r2SCAN with HSE06 band edges gives a K_Pb center in O3PbZr in No. 55 (on the 4h site with 8 O neighbours at a mean 2.73 Å, elemental reservoirs) (remark: not checked against measurements) a formation energy with Fermi level in mid gap of -1.55 eV and a most stable charge with Fermi level in mid gap of -1 e.